Cd$_2$HgO$_3$ (No. 12) | DFT (r2SCAN) | formation energy per atom -0.92 eV per atom
Ti$_2$Cr$_2$CN$_3$ (No. 35) | MACE-MPA-0 (machine-learned potential) | formation energy per atom -1.01 eV per atom
AuNi$_2$In$_2$ (No. 107) | rMS-RPBEl (remark: doubtful: it includes the strain energy of another functional's geometry) | formation energy per atom 0.05 eV per atom
C$_8$H$_2$Br$_4$O$_4$ (No. 12) | vdW-DF2 (remark: doubtful: it includes the strain energy of another functional's geometry) | formation energy per atom -0.51 eV per atom
Ag$_3$Hg$_2$In$_3$Se$_8$ (No. 81) | PET-OMat-S (machine-learned potential) | formation energy per atom -0.37 eV per atom
VMnFe$_4$ (No. 216) | BEEF-vdW (remark: doubtful) | formation energy per atom 0.01 eV per atom
SiSb4Se7 (P-3m1) | optB88-vdW | formation energy per atom -0.25 eV per atom
BeCu$_2$SiS$_4$ (No. 39) | PET-OMAD-S (machine-learned potential) | formation energy per atom -0.66 eV per atom
Ba$_2$LuInAu$_2$Te$_6$ (No. 12) | DFT (LDA) (remark: doubtful: it includes the strain energy of another functional's geometry) | formation energy per atom -0.93 eV per atom
ordered PbMnS$_{0.5}$Te$_{1.5}$ (No. 12) | DFT-PBEsol (remark: not the ground state) | formation energy per atom -0.12 eV per atom
NbMo2Pt2Ga6 (Cm) | r²SCAN+SOC (remark: doubtful: it includes the strain energy of another functional's geometry) | formation energy per atom -0.22 eV per atom
silver aluminum telluride (No. 38) | DFT (r2SCAN) | formation energy per atom -0.33 eV per atom
CuSn$_2$Zn$_3$O$_6$ (No. 99) | rev-vdW-DF2 | formation energy per atom -1.16 eV per atom
YSc$_2$SnC (No. 123) | hybrid DFT (HSE06) | formation energy per atom -0.85 eV per atom
CaAuBi (No. 194) | rMS-RPBEl | formation energy per atom -0.68 eV per atom
CoPtTi$_2$Si$_4$ (No. 6) | r²SCAN+rVV10 (remark: doubtful: it includes the strain energy of another functional's geometry) | formation energy per atom -0.49 eV per atom